First-principles data

crystal & symmetry & case & method & result \\
\hline
LiCdH2 & P4/mmm & at 10 GPa & r2SCAN & N(E) within ~0.2 eV of E$_{F}$ 0.145 states/eV per atom \\
CsCl-type RhIn & Pm-3m & - & PBE & N(E) within ~0.2 eV of E$_{F}$ 0.575 states/eV per atom; Fermi-surface average of v$_{F}$ 3.765 10⁵ m/s \\
B2 CoTi & Pm$\bar{3}$m & - & PBE & N(E) within ~0.2 eV of E$_{F}$ 1.455 states/eV per atom; Fermi-surface average of v$_{F}$ 2.991 10⁵ m/s; highest spin moment of any atom 0.000 μB \\
SnCd$_{2}$Se$_{2}$Te & Immm & using the SnGe$_{2}$Se$_{2}$Te cell parameters & PBE & N(E) within ~0.2 eV of E$_{F}$ 0.203 states/eV per atom \\